Simulation summary

AgNCO (P2_1/m), at 4.5 GPa
functional: r²SCAN+D3(BJ)
remark: doubtful
hole effective mass (harmonic mean over directions): 1.225 mₑ

PdSnSe3 (C2/m)
functional: r2SCAN
hole effective mass (harmonic mean over directions): 1.070 mₑ

Pb3Hg2S4Te (Imm2), on the lattice of Cd3Hg2S4Te
functional: r2SCAN
hole effective mass (harmonic mean over directions): 1.575 mₑ

C10H16N2O2 (P-1), at 1 GPa
functional: rVV10
remark: doubtful
hole effective mass (harmonic mean over directions): 4.629 mₑ

Hg3Ga2O6 (R-3c)
functional: r2SCAN
hole effective mass (harmonic mean over directions): 2.425 mₑ

CsK5P2 (P3m1)
functional: HSEsol
remark: doubtful
hole effective mass (harmonic mean over directions): 1.855 mₑ

SrGe2I6 (C2/m), +2% biaxial strain in the (001) plane, other dimensions held
functional: r2SCAN
remark: doubtful
hole effective mass (harmonic mean over directions): 0.937 mₑ

Ga5P3As2 (C2), -1% biaxial strain in the (010) plane
functional: PBEsol
hole effective mass (harmonic mean over directions): 0.169 mₑ
E_strain: 1.893 meV per atom
average in-plane stress (tensile positive): -1.349 GPa

lithium orthovanadate (Li3VO4) (P2/c), on the lattice of Li3NbO4
functional: SOGGA11
hole effective mass (harmonic mean over directions): 1.929 mₑ

P3Cl14Br (I4/m), -1% uniaxial strain along [110]
functional: HSE06
remark: doubtful
hole effective mass (harmonic mean over directions): 6.198 mₑ

C5H3BrN2Se2 (P1), at 4 GPa
functional: r²SCAN+D3(BJ)
hole effective mass (harmonic mean over directions): 1.294 mₑ

In3GaAl3P7 (R3m), +1% biaxial strain in the (0001) plane
functional: r2SCAN
hole effective mass (harmonic mean over directions): 0.315 mₑ
E_strain: 2.346 meV per atom
average in-plane stress (tensile positive): 1.671 GPa